AgZn2InTe4 (space group I-42m), (101) surface / r²SCAN+rVV10 / surface energy: 0.48 J/m2
Rh$_2$Bi$_5$O$_{12}$ (space group C2/m), (10$\bar{1}$) surface / r²SCAN / surface energy: 0.43 J/m2
Al$_3$O$_7$P (space group R3m), (31$\bar{4}$2) surface / r²SCAN (remark: may be polar) / surface energy: 1.92 J/m2
InSnBr3 (space group R3c), (10-10) surface / r²SCAN+rVV10 (remark: perhaps lowered by a distortion) / surface energy: 0.18 J/m2
Ca2Nb2O7 (space group Fd-3m), (111) surface / r²SCAN (remark: may be polar) / surface energy: 1.86 J/m2
InAsTe$_3$ (space group R3m), (0001) surface / r²SCAN+rVV10 / surface energy: 0.15 J/m2
Cr$_5$Se$_6$S$_2$ (space group P$\bar{3}$m1), (02$\bar{2}$1) surface / r²SCAN / surface energy: 0.63 J/m2
V$_4$SiC$_3$ (space group P6$_3$/mmc), (10$\bar{1}$1) surface / r²SCAN / surface energy: 1.99 J/m2
Nb$_4$ZnLi$_3$O$_{12}$ (space group P1), (010) surface / r²SCAN / surface energy: 1.27 J/m2
ZrHf$_2$GeO$_8$ (space group I$\bar{4}$2m), (105) surface / r²SCAN / surface energy: 1.62 J/m2
ZrHfPb$_2$O$_6$ (space group Cm), (201) surface / r²SCAN / surface energy: 1.20 J/m2
MoHfC$_2$ (space group P6$_3$/mmc), (10$\bar{1}$0) surface / r²SCAN / surface energy: 2.94 J/m2